When HfO2 (P21/c) is measured, the formation enthalpy is -1144.7 kJ/mol (monoclinic, 298 K). According to r²SCAN, monoclinic HfO₂ (remark: doubtful: it includes the strain energy of another functional's geometry) has a formation energy from the elements of -3.92 eV atom⁻¹.
According to PBE+D3, BaSrSi₄ (C222₁, no. 20) (remark: doubtful: it includes the strain energy of another functional's geometry) has a formation energy from the elements of -0.36 eV atom⁻¹.
At the LDA level, HfZrCl₈ (P2, no. 3) shows a formation energy from the elements of -2.18 eV atom⁻¹.
According to MACE-MPA-0 (machine-learned potential), TiSiO₄ (Cmmm, no. 65) has a formation energy from the elements of -2.94 eV atom⁻¹.
In the lab, GeO2 (amorphous) shows a formation enthalpy of -128.3 kcal/mol, or -1.855 eV/atom (298 K, glass). According to GGA-PBE, alpha-PbO2-type GeO₂ (Pbcn, no. 60) (remark: doubtful: it includes the strain energy of another functional's geometry) has a formation energy from the elements of -1.56 eV atom⁻¹.
According to GGA-PBEsol, In3PAsSb (Imm2) has a formation energy from the elements of -0.12 eV atom⁻¹.
At the PET-OMat-S (machine-learned potential) level, ScIn2AlN4 (Cmmm) (remark: doubtful: the cell's symmetry or starting geometry may have kept it from a lower structure) shows a formation energy from the elements of -0.51 eV atom⁻¹.
At the r²SCAN level, InGaSb₂ (Pmn2₁, no. 31) shows a formation energy from the elements of -0.22 eV atom⁻¹.
According to RPBE, Mg2SnZnO4 (Cmmm) (remark: doubtful: it includes the strain energy of another functional's geometry) has a formation energy from the elements of -1.53 eV atom⁻¹.
At the PBE+D3(BJ) level, GeSi₂N₄ (P2₁/m, no. 11) (remark: doubtful: it includes the strain energy of another functional's geometry) shows a formation energy from the elements of -0.84 eV atom⁻¹.
According to MACE-MPA-0 (machine-learned potential), Ba₂CaPbGe₄O₁₂ (I4/mmm, no. 139) has a formation energy from the elements of -2.04 eV atom⁻¹.
At the r²SCAN level, PbMg₅TeSSe₄ (Cm, no. 8) shows a formation energy from the elements of -1.21 eV atom⁻¹.